First-principles data

Compound & Space group & Case & Method & Remark & Adsorption energy per F atom (against ½ F2, negative if bound, without zero-point energy) [eV] \\
\hline
CoSi2 & Fm-3m, No. 225 & freestanding 0.71-nm-thick (100)-oriented thin film, 5 atomic planes, Si termination on each side, ordered F adsorption on the top surface at 7.1 atoms nm⁻² & r²SCAN & not checked against measurements & -4.38 \\
Cu & Fm-3m, No. 225 & freestanding 1.24-nm-thick (111)-oriented thin film, 6 atomic planes, ordered array of 9 F adatoms per nm² on the upper surface & RPBE on rescaled r2SCAN geometries & not checked against measurements & -2.44 \\